reaction of adsorbed H2O with adsorbed oxygen to form 2 adsorbed OH on Rh(111) carrying 11.9 preadsorbed O atoms per nm², 1.01 nm² cell | r2SCAN+rVV10//rev-vdW-DF2 (remark: the same calculation in rev-vdW-DF2 missed its lab check on clean surfaces' barriers; the layer rearranges into a higher form than its reference, and a lower one may exist; the slab's lower magnetic state isn't used; the top lies below the separated reactants or products) | activation barrier from the separately adsorbed reactants: 0.77 eV | reverse activation barrier from the separately adsorbed products: -0.09 eV | energy of the transition state less that on the clean surface, both relative to the gas: 1.36 eV
reaction of adsorbed Ni(tmeda)Cl2 with adsorbed AlI3 to give adsorbed Ni(tmeda)Cl and adsorbed AlClI3 on Al-terminated NiAl(100), tmeda: tetramethylethylenediamine | r2SCAN+rVV10//rev-vdW-DF2 (remark: the same calculation in rev-vdW-DF2 missed its lab check; the barrier may be far too high, as the path may not begin at the reactant's lowest pose; only an estimate, as no saddle converged; further bonds break past the saddle) | activation barrier from the separately adsorbed reactants: 0.49 eV
EtCp(ads) + O(ads) → cyclo[C(CH2CH2)CHCHCHCH](ads) + OH(ads) on Ir(100) | RPBE//rev-vdW-DF2 | activation barrier from the separately adsorbed reactants: 1.31 eV
the reaction Ru(Me-amd)2(CO)2* + O* → Ru(Me-amd)2(CO)* + CO2* on Ru(0001), Me-amd: N,N'-dimethylacetamidinate | RPBE//rev-vdW-DF2 (remark: the saddle is only one stage's, and another may be higher; a lower path, on which other bonds change too, may exist; the barrier may be far too high, as the path may not begin at the reactant's lowest pose; DFT didn't follow the whole path) | activation barrier from the separately adsorbed reactants: 1.98 eV
the reaction SiI* + H* → HI* + Si* on Si-terminated HfSi(210) (axes b < c < a) | optB88-vdW//rev-vdW-DF2 (remark: the same calculation in rev-vdW-DF2 missed its lab check; the path's real top is probably higher; only an estimate, as no saddle converged) | activation barrier from the separately adsorbed reactants: 1.23 eV
Mo(OH)Cl4* + H* → MoCl4* + H2O* on Mo/Si-terminated tetragonal MoSi2(110) | r2SCAN+rVV10//rev-vdW-DF2 (remark: the same calculation in rev-vdW-DF2 missed its lab check; the saddle is only one stage's, and another may be higher; DFT didn't follow the whole path) | activation barrier from the separately adsorbed reactants: 1.26 eV
step in which adsorbed MoF6 and adsorbed Si react to give adsorbed MoF5 and adsorbed SiF on Mo(111) | rev-vdW-DF2 (remark: this method missed its lab check; the path may rise further; only an estimate, as no saddle converged) | activation barrier from the separately adsorbed reactants: 0.37 eV
Al(CH3)2ClI* + ZrI3* → Zr(CH3)I3* + Al(CH3)ClI* on the Al-terminated (110) surface of D0₂₃ ZrAl3 | optB88-vdW//rev-vdW-DF2 (remark: the same calculation in rev-vdW-DF2 missed its lab check; the barrier may be too low, as DFT didn't follow the whole path) | activation barrier from the separately adsorbed reactants: 0.94 eV
reaction ZrCpCl3* + SiCl3* → ZrCpCl2* + SiCl4* on Si-terminated ZrSi2(021) (axes c < a < b) | r2SCAN+rVV10//rev-vdW-DF2 (remark: the same calculation in rev-vdW-DF2 missed its lab check; only an estimate, as no saddle converged; further bonds break past the saddle) | activation barrier from the separately adsorbed reactants: 0.77 eV
surface step RuCl2(CO)3* + AlCl3* → RuCl(CO)3* + AlCl4* on the Al/Ru-terminated (110) face of RuAl | rev-vdW-DF2 (remark: this method missed its lab check; a much lower path may exist) | activation barrier from the separately adsorbed reactants: 1.67 eV
elementary step Al(C2H5)2* + NiCl2* → Al(C2H5)2Cl* + NiCl* on Al-terminated Ni2Al3(10-11) | r2SCAN+rVV10//rev-vdW-DF2 (remark: the same calculation in rev-vdW-DF2 missed its lab check; the saddle is only one stage's, and another may be higher; DFT didn't follow the whole path) | activation barrier from the separately adsorbed reactants: 0.79 eV
the reaction Si2H6* + F* → SiH3SiH2* + HF* on Ru/Si-terminated CsCl-type RuSi(110) precovered with 12.3 F per nm², 0.97 nm² cell | RPBE//rev-vdW-DF2 (remark: the surface itself rearranges; the layer rearranges into a lower form than its reference; an adsorbed state may be short-lived; it may split as it lands; the layer has a lower arrangement that the search missed; may include a further rebuilding of the surface; only an estimate, as no saddle converged) | activation barrier from the separately adsorbed reactants: 2.03 eV
elementary step MoCl5* + SiH3* → MoCl4* + SiH3Cl* on Si-terminated Mo5Si3(110) | r2SCAN+rVV10//rev-vdW-DF2 (remark: the same calculation in rev-vdW-DF2 missed its lab check; a much lower path may exist; only an estimate, as no saddle converged; further bonds break past the saddle) | activation barrier from the separately adsorbed reactants: 2.62 eV